Computed values

- F-terminated m-HfO2(-111) (18.3 F nm⁻²), Cl atom (bonded to Zr, and to Hf of the surface) of intact adsorbed ZrCl4, surface coverage 0.76 nm⁻²: r2SCAN ΔSCF on r2SCAN+rVV10 geometries (remark: its lab check passed, but had no case like this; the surface is metastable, as it has a lower form; partly dissociated, with a bond stretched by over 18%) core-level Cl 2p3/2 binding energy (from the vacuum level of the adsorbate-free surface, calibrated to one measured line) 204.75 eV